Computed values

compound; symmetry; case; functional; remark; result
Cu2Hg2CdTe5; No. 160; -; r²SCAN; -; calculated band gap E_g 0.00 eV
Pb2AcKSe4; No. 139; -; SevenNet-l3i5 (machine-learned potential); -; volume 31.8 A^3/atom
Cu2SrTe2; No. 139; +2.4% uniaxial strain along [100], other dimensions held; rev-vdW-DF2; without LO-TO splitting; highest phonon wavenumber at q = 0 (without LO–TO splitting) 134 cm-1
CuGe2P3; No. 44; -; r²SCAN; without LO-TO splitting; highest phonon wavenumber at q = 0 (without LO–TO splitting) 404 cm-1